Calculated properties

a calculation of effective masses (r²SCAN on HSE06's structure, without spin-orbit coupling) gives Ga1 Li1 O2 [I41/amd, No. 141] an average hole effective mass of 1.74 m0, an electron density-of-states effective mass of 0.36 m0, a smallest principal value of the conduction-band effective mass tensor of 0.35 m0, an electron effective mass in the heaviest direction of 0.39 m0, an energy of the next band above the CBM at the same k-point, relative to the CBM of 2.63 eV and a hole density-of-states effective mass of 5.48 m0.
r²SCAN+D4, averaged at 300 K gives Br3 Sb1 [P63/mmc, No. 194] an average hole effective mass of 0.98 m0.
r²SCAN, averaged at 300 K gives N4 W1 Zn3 [P-43m, No. 215] an average hole effective mass of 1.13 m0.
r²SCAN, averaged at 300 K predicts that Ag1 Na2 S3 Sb1 [Cm, No. 8] has an average hole effective mass of 0.88 m0.
r²SCAN, averaged at 300 K gives BaAg2S2 [P-3m1] an average hole effective mass of 0.79 m0.
r²SCAN, averaged at 300 K predicts that Ba2Pb(BO3)2 [C2/m] has an average hole effective mass of 1.26 m0.
r²SCAN+rVV10, averaged at 300 K gives Ca2 Cl1 P1 [R-3m, No. 166] an average hole effective mass of 2.01 m0.
r²SCAN+rVV10, averaged at 300 K predicts that Ge1 Pb3 Te4 [R3m, No. 160] has an average hole effective mass of 0.42 m0.